First-principles data

Compound	System	Method	Remark	E_B(Ir 4f7/2) (E_F = 0, calibrated to one experimental line) [eV]	Ir 4f7/2 chemical shift referenced to the substrate's own Ir 4f7/2 line [eV]
Ir(111)-(2×2)-O (θ = 1/4, fcc sites)	surface Ir atom (bonded to 9 Ir, and to Si of the adsorbate; 1.2 Å below the adsorbate-free surface's top heavy atom) beside reacted SiH2 (split into SiH (on Ir and O) and H (on Ir)), θ = 0.98 nm⁻²	PBEsol ΔSCF on r²SCAN+rVV10 geometries	its lab check passed, but had no case like this; other products may be lower	60.49	-0.32